r2SCAN gives La2Zn3Al (space group No. 69) a minimum Zn–Al interatomic distance of 2.59 Å and a minimum La–Zn interatomic distance of 3.23 Å.

r2SCAN gives Au3In2Sb2 (space group No. 12) a minimum Au–Sb interatomic distance of 2.73 Å and a minimum Au–In interatomic distance of 2.77 Å.

r2SCAN predicts that NbV3C2P2 (space group No. 156) has a minimum V–C interatomic distance of 2.07 Å, a minimum Nb–C interatomic distance of 2.20 Å and a minimum V–P interatomic distance of 2.42 Å.

r2SCAN gives Ba2IrO4 (space group No. 14) a minimum Ir–O interatomic distance of 1.89 Å and a minimum Ba–O interatomic distance of 2.59 Å.

r2SCAN predicts that Sr2Pt3AgAs4 (space group No. 115) has a minimum Pt–As interatomic distance of 2.49 Å, a minimum Ag–As interatomic distance of 2.66 Å and a minimum Sr–As interatomic distance of 3.36 Å.

r2SCAN gives RbFeUS3 (space group Cmcm) a minimum Fe–S interatomic distance of 2.31 Å, a minimum U–S interatomic distance of 2.73 Å and a minimum Rb–S interatomic distance of 3.34 Å.

r2SCAN gives NaYbIrH6 (space group No. 216) a minimum Ir–H interatomic distance of 1.67 Å, a minimum Na–H interatomic distance of 2.52 Å and a minimum Yb–H interatomic distance of 2.52 Å.

r2SCAN predicts that SrIr5Zn7 (space group No. 44) has a minimum Ir–Zn interatomic distance of 2.55 Å, a Zn–Zn nearest-neighbor distance of 2.71 Å and a minimum Sr–Zn interatomic distance of 2.91 Å.

r2SCAN predicts that AgCu2TeS (space group P21/m) has a minimum Cu–S interatomic distance of 2.30 Å, a minimum Ag–S interatomic distance of 2.56 Å and a minimum Cu–Te interatomic distance of 2.61 Å.

r2SCAN predicts that NaCaB5O9 (space group No. 14) has a minimum B–O interatomic distance of 1.34 Å, a minimum Na–O interatomic distance of 2.33 Å and a minimum Ca–O interatomic distance of 2.39 Å.

r2SCAN gives CaU3P4 (space group No. 65) a minimum U–P interatomic distance of 2.80 Å and a minimum Ca–P interatomic distance of 2.90 Å.

r2SCAN predicts that Co3PdPt12 (space group No. 123) has a minimum Co–Pt interatomic distance of 2.71 Å, a Pt–Pt nearest-neighbor distance of 2.72 Å and a minimum Pd–Pt interatomic distance of 2.74 Å.

r2SCAN predicts that Ta3W2Fe (space group No. 123) has a minimum Ta–Fe interatomic distance of 2.71 Å and a minimum Ta–W interatomic distance of 2.77 Å.

r2SCAN predicts that CaFeTi2N4 (space group No. 63) has a minimum Fe–N interatomic distance of 1.84 Å, a minimum Ti–N interatomic distance of 1.93 Å and a minimum Ca–N interatomic distance of 2.37 Å.

r2SCAN+rVV10 gives CsCoScTe3 (space group No. 63) a minimum Co–Te interatomic distance of 2.57 Å, a minimum Sc–Te interatomic distance of 2.93 Å and a minimum Cs–Te interatomic distance of 3.80 Å.

r2SCAN+rVV10 predicts that beryllium selenide (space group No. 129) has a minimum Be–Se interatomic distance of 2.25 Å.